Simulation summary

r2SCAN+U gives Co1 Cu1 Li2 O8 P2 in P2₁/m a formation energy per atom of -2.18 eV/atom.
r2SCAN+U predicts that Mn1 Np1 O6 Rb1 in P312 has a V/N of 16.7 Å3/atom.
r2SCAN+rVV10 shifted to the HSE06 gap gives K3Na3SnBr8 in R-3m a direct-transition absorption onset at α = 1 × 10⁴ cm⁻¹ of 4.12 eV, a calculated absorption onset energy minus bandgap of 0.30 eV, a direct-transition absorption onset at α = 10 × 10⁴ cm⁻¹ of 4.18 eV, a direct optical absorption coefficient α at λ = 589 nm of 0.00 per μm and a theoretical maximum power conversion efficiency of a 0.5 μm thick solar cell from direct absorption of 0.0 %.
r2SCAN+rVV10 gives Au2 Ba6 N1 S1 in P2₁/c a V/N of 34.8 Å3/atom.